First-principles data

Crystal  Space group  Theory  Remark  Hole effective mass (harmonic mean over directions) [m₀]
Fr2KScBr2Cl4  #139  r2SCAN  doubtful  1.991
CdSnGeO4  Pmc21  SCAN+rVV10  -  0.788
CsMgTlF4  I4mm  r²SCAN+D3(BJ)  -  1.253
In7NP6  #119  r2SCAN  -  0.146
Ba2Sn3O8  #12  PBEsol+D3  -  2.128
Tl2AgIrCl6  #164  r2SCAN  -  1.934
Rb4TeHI  #107  r2SCAN  doubtful  1.340
Nb2RuNiSn2  #122  r²SCAN+rVV10  -  0.453